When nickel(II) telluride (space group No. 160) (slab: large) is calculated with DFT-r2SCAN, the r²SCAN ΔE_ads(F) is 0.18 eV. When a (001)-oriented surface of Cu₆Al₁₉Se₃₂ (space group No. 111) (slab: large) is calculated with DFT-r2SCAN, the r²SCAN ΔE_ads(F) is -0.59 eV. We ran DFT-r2SCAN on the (110) surface of LaCu3O4 (space group Pm-3n) and found that its r²SCAN ΔE_ads(F) is -0.39 eV. We ran DFT-r2SCAN on a (0001)-oriented surface of CoIr₂ (space group No. 194) (slab: large) and found that its r²SCAN ΔE_ads(F) is 0.50 eV. When a (01-18)-oriented surface of Ti₃Pt₂C₂ (space group No. 166) (slab: large) is calculated with DFT-r2SCAN, the r²SCAN ΔE_ads(F) is -1.90 eV. When a (0001)-oriented surface of Pt₂Nb₇N₆ (space group No. 160) (slab: large) is calculated with DFT-r2SCAN, the r²SCAN ΔE_ads(F) is -0.18 eV. We ran DFT-r2SCAN on a (112)-oriented surface of TiAg₂Al₅ (space group No. 123) and found that its r²SCAN ΔE_ads(F) is -1.51 eV. When the (001) surface of Zr4Sn3SiTe4 (space group P-42m) (slab: large) is calculated with DFT-r2SCAN, the r²SCAN ΔE_ads(F) is -0.95 eV. When Ti₆Ru₂C₅ (space group No. 166) (slab: large) is calculated with DFT-r2SCAN, the r²SCAN ΔE_ads(F) is -2.04 eV. When a (001)-oriented surface of Co₃Au₂Al₄ (space group No. 139) (slab: large) is calculated with DFT-r2SCAN, the r²SCAN ΔE_ads(F) is 0.76 eV. When the (0001) surface of Li17Zr9N18 (space group P3m1) (slab: large) is calculated with DFT-r2SCAN, the r²SCAN ΔE_ads(F) is -0.85 eV. We ran DFT-r2SCAN on a (001)-oriented surface of Mo₂Pd (space group No. 12) and found that its r²SCAN ΔE_ads(F) is -0.05 eV. We ran DFT-r2SCAN on a (11-21)-oriented surface of FeNiP (space group No. 189) (slab: large) and found that its r²SCAN ΔE_ads(F) is -0.63 eV. We ran DFT-r2SCAN on the (001) surface of NiCo3Te8 (space group P2/m) (slab: large) and found that its r²SCAN ΔE_ads(F) is 0.28 eV. We ran DFT-r2SCAN on the (010) surface of LiCu6O8 (space group Pc) and found that its r²SCAN ΔE_ads(F) is 0.81 eV. We ran DFT-r2SCAN on a (001)-oriented surface of TiAu (space group No. 129) (slab: large) and found that its r²SCAN ΔE_ads(F) is 0.19 eV.